DFT results

Formula, Space group, Case, Method, Remark, Result
FeCu4Ni4, I4/mmm, -, r2SCAN, -, average DOS within approximately ±0.2 eV of the Fermi level 0.647 states/eV per atom; spin polarisation near the Fermi level -51.91 %; largest single-site spin moment (m_max) 3.175 μB
Nb4Ru5Pt, C2/m, -, r2SCAN, -, "average DOS within approximately ±0.2 eV of the Fermi level 0.583 states/eV per atom; shear modulus (VRH average) 98.97 GPa; E_Hill 262.9 GPa; Hill-averaged Poisson ratio 0.328; polycrystalline P-wave velocity 5.810 km s⁻¹; speed of sound (shear waves, polycrystal) 2.938 km s⁻¹"
La2Pt4InSi3, P-4m2, +1% biaxial strain in the (001) plane, r2SCAN, -, average DOS within approximately ±0.2 eV of the Fermi level 0.468 states/eV per atom; strain energy 1.981 meV atom⁻¹; mean in-plane stress (negative in compression) 1.444 GPa
Hf3Nb3Pt2, Pmm2, -1.5% uniaxial strain along [010], vdW-DF2, -, average DOS within approximately ±0.2 eV of the Fermi level 0.751 states/eV per atom; strain energy 3.590 meV atom⁻¹; uniaxial normal stress (compression negative) -3.867 GPa
AuAg4NiSn2, Amm2, -, PBEsol, -, average DOS within approximately ±0.2 eV of the Fermi level 0.393 states/eV per atom
BaLaMn2S5, P4/mmm, -1.5% biaxial strain in the (001) plane, OFR2, -, average DOS within approximately ±0.2 eV of the Fermi level 0.243 states/eV per atom; spin polarisation near the Fermi level 37.92 %; largest single-site spin moment (m_max) 3.819 μB
Nb4N3, Cmmm, -, r2SCAN, -, average DOS within approximately ±0.2 eV of the Fermi level 0.466 states/eV per atom
Hf2FePb, Cmcm, -, r2SCAN, -, average DOS within approximately ±0.2 eV of the Fermi level 0.500 states/eV per atom; spin polarisation near the Fermi level -23.01 %; largest single-site spin moment (m_max) 1.760 μB
W3Mo4, Fmm2, -1.6% uniaxial strain along [001], r2SCAN, -, average DOS within approximately ±0.2 eV of the Fermi level 0.513 states/eV per atom; strain energy 4.492 meV atom⁻¹; uniaxial normal stress (compression negative) -5.675 GPa
Ba5Ga, P4/mmm, -, HSE06, -, average DOS within approximately ±0.2 eV of the Fermi level 1.001 states/eV per atom
Ba4O3, R-3m, at 4 GPa, r2SCAN, -, average DOS within approximately ±0.2 eV of the Fermi level 0.335 states/eV per atom
Rh3AgCu2Al2, Pmmm, -0.8% uniaxial strain along [010], HSE06, -, average DOS within approximately ±0.2 eV of the Fermi level 0.208 states/eV per atom; strain energy 0.529 meV atom⁻¹; uniaxial normal stress (compression negative) -1.773 GPa
Rh5Sn3, Cmmm, "-3.6% biaxial strain in the (001) plane, other dimensions held", WC, -, average DOS within approximately ±0.2 eV of the Fermi level 0.565 states/eV per atom
Ca2LiGe3Al4, P-4m2, -, mBEEF, -, average DOS within approximately ±0.2 eV of the Fermi level 0.386 states/eV per atom
IrAl8, I4/mmm, -1.5% biaxial strain in the (110) plane, HSE06, -, average DOS within approximately ±0.2 eV of the Fermi level 0.366 states/eV per atom; strain energy 4.672 meV atom⁻¹; mean in-plane stress (negative in compression) -3.512 GPa
La3B2C2As2, C2/m, -, HSE06, -, average DOS within approximately ±0.2 eV of the Fermi level 0.197 states/eV per atom
Sc4Co2NiZn, R-3m, +1.5% uniaxial strain along [1-100], WC, -, average DOS within approximately ±0.2 eV of the Fermi level 0.715 states/eV per atom
Nd3FeSn, Pm-3m, -, PBEsol, doubtful, average DOS within approximately ±0.2 eV of the Fermi level 4.290 states/eV per atom; spin polarisation near the Fermi level 91.18 %; largest single-site spin moment (m_max) 3.080 μB
MoNi7, P-6m2, +0.5% biaxial strain in the (0001) plane, HSE06, -, average DOS within approximately ±0.2 eV of the Fermi level 0.541 states/eV per atom; strain energy 0.703 meV atom⁻¹; mean in-plane stress (negative in compression) 2.045 GPa
Hf5Os4Co, P4/mmm, -1.5% biaxial strain in the (001) plane, AM05, doubtful, average DOS within approximately ±0.2 eV of the Fermi level 0.460 states/eV per atom
RuNiAl2, P4/mmm, +3% biaxial strain in the (100) plane, LDA, -, average DOS within approximately ±0.2 eV of the Fermi level 0.280 states/eV per atom; mean Fermi velocity ⟨v_F⟩ 5.459 10⁵ m/s
Sb2GaP2As, I4mm, -, PBEsol, -, average DOS within approximately ±0.2 eV of the Fermi level 0.270 states/eV per atom
Cs2RhBr5, P4/mmm, -, SCAN+rVV10, doubtful, average DOS within approximately ±0.2 eV of the Fermi level 0.808 states/eV per atom
CoNi2InSb, P-6m2, "+1.5% uniaxial strain along [1-100], other dimensions held", r2SCAN, -, average DOS within approximately ±0.2 eV of the Fermi level 0.862 states/eV per atom; strain energy 2.303 meV atom⁻¹; uniaxial normal stress (compression negative) 3.296 GPa